DFT results

* Ir(111) (clean surface), surface Ir atom (bonded to H and 9 Ir; 0.1 Å above the adsorbate-free surface's top heavy atom) beside the adsorbed product of the step OH* → O* + H* (earlier: OH is adsorbed alone), surface coverage 0.98 nm⁻²: RPBE ΔSCF on r²SCAN+rVV10 geometries (remark: the product may have lower forms) Ir 4f7/2 core-level binding energy (CLBE, Fermi-level reference, aligned to one measured peak) 60.49 eV, Ir 4f7/2 relative binding energy (substrate line set to zero) -0.32 eV
* Sb_6 on unpassivated Si(100) p(2×2) (buckled-dimer reconstruction), putative global minimum, unreacted with the surface: rev-vdW-DF2 (remark: the same calculation in r2SCAN+rVV10 missed its lab check; the intact adatom is only metastable) island binding energy per atom with respect to well-separated adatoms (> 0 if bound) 0.62 eV, adatom detachment energy (one atom, final state an isolated adatom) 1.48 eV
* Ru_4 on β-Si3N4(10-10) (4.5 NH2 nm⁻² and 4.5 NH nm⁻²), energetically preferred 3D or upright adsorption geometry: r²SCAN+rVV10 (remark: may include a change of the surface itself; an atom lies within the surface) Bader charge transfer from the cluster to the support (positive when the cluster loses electrons) -0.18 e, Hirshfeld-partitioned net spin moment on the supported cluster 4.0 Bohr magnetons, adhesion energy relative to the free cluster frozen in its supported geometry (positive = bound) 4.37 eV
* NiAl (Pm-3m), I migration by the interstitial mechanism, at rest I takes a site of Al and pushes that atom out: PBEsol on rescaled r²SCAN geometries (remark: not checked against measurements; the lowest interstitial has a host atom off its site, which may take a high barrier to reach; the small cell strains the interstitial, raising its energy; the small cell strains the saddle, raising its energy; reaching this path from the most stable site may cost more) classical energy barrier to three-dimensional migration (no ZPE) 0.63 eV, E_m for 3D diffusion (incl. r2SCAN ZPE) 0.62 eV